First-principles data

| compound | space group | system | theory | remark | on-site magnetic moment of Au in the -2 charge state, integrated over the PAW sphere [μB] |
|---|---|---|---|---|---|
| ordered Hf0.5Zr0.5O2 | Cmmm | gold atom occupying a zirconium lattice site | r2SCAN | the spin is unsure | 0.56 |